Within PET-OMat-S (machine-learned potential), ordered Ga0.4Al0.6P0.2Sb0.8 (space group R3m) is found to have a shear modulus (Hill average) of 30.28 GPa, a Young's modulus (Hill average) of 75.99 GPa, an elastic constant C11 of 95.74 GPa, an elastic constant C12 of 31.33 GPa, an elastic constant C13 of 26.14 GPa and an elastic constant C33 of 105.9 GPa.
Within DFT-LDA, a freestanding sheet of WSeTe (space group P63mc) (4L) (remark: doubtful: the gap is so narrow that the bands may be crossed or inverted) is found to have a calculated smallest direct gap of 0.042 eV.
CdHgZnS3(11-20) surface (space group P3m1) (6.0 Å thick film) was studied in HSE06@PBE, where its ionization energy equals 6.5 eV.
Substitutional Al on the Sn site (next to 6 Se) in a sheet of ordered SnSe1.5S0.5 (substituted fraction x = 1/12) was studied in r2SCAN meta-GGA (remark: doubtful: the moment doesn't fit the electron count, so bands are partly filled on this k-mesh), where its net spin moment of the cell equals 0.850 μB and its largest spin moment on one atom equals 0.039 μB.
TiBe3 (space group Immm) was studied in GGA-PBE, where its volume equals 11 Å³ per atom.
Within GGA-PBEsol, substitutional Sb on the Si site (site 1 of 2) in GeSi2N4 (space group P21/m) (12.5% Sb-doped) is found to have a lattice constant a of 7.891 Å, a lattice constant b of 3.046 Å, a lattice constant c of 7.856 Å and a mean distance from the doped site to its 4 nearest neighbours of 2.019 Å.
Within PET-OMat-S (machine-learned potential), a neutral Ge-site vacancy (site 2 of 2) in Ge2SiN4 (space group Cc) (relative to the pure elements, supercell of 28 atoms) is found to have a formation energy of 7.7 eV.
Within HSE06 hybrid DFT, a neutral Sn-site vacancy in Cu2FeSnSe4 (space group I-42m) (supercell size: 32 atoms) (remark: doubtful) is found to have a net spin moment of the cell of 0.054 μB.
HfNbO4(001) surface (space group P21/c) (5.3 Å thick film) was studied in GGA-PBE, where its density of states within about 0.2 eV of the Fermi level equals 0.434 states/eV per atom.
Within GGA-PBEsol, the (010) surface of In2Ga3As5 (space group Cm) (6.2 Å film) is found to have a surface energy of 0.6 J/m².
Within r2SCAN meta-GGA, NaAu3 (space group Fm-3m) (remark: doubtful: the cell and its end members may not have kept one structure) is found to have an energy of mixing from Au and Na in the Im-3m structure of -179.0 meV/atom.
A freestanding sheet of ordered Al0.5Ga0.5Cl3 (space group C2) (2L) was studied in DFT-LDA, where its ionization energy equals 8.0 eV.
Within AM05, a neutral Si-on-C antisite defect (site 1 of 3) in Si5C3Ge2 (space group P3m1) (relative to the pure elements, supercell of 30 atoms) (remark: doubtful: it includes the strain energy of another functional's geometry) is found to have a formation energy of 0.4 eV.
The (001) surface of TlCl (space group Fm-3m) (13.1 Å film) was studied in GGA-PBEsol (remark: doubtful: it includes the strain energy of another functional's geometry), where its surface energy equals 0.1 J/m².
Within PW91, a neutral O vacancy (site 2 of 3) in Ga2O3 (space group P-1) (30-atom cell, Ga-rich) (remark: doubtful: it includes the strain energy of another functional's geometry) is found to have a formation energy of 1.3 eV.
Within PET-OMat-S (machine-learned potential), B20 FeSi(001) surface (6.7 Å thick film) is found to have a surface energy of 2.2 J/m².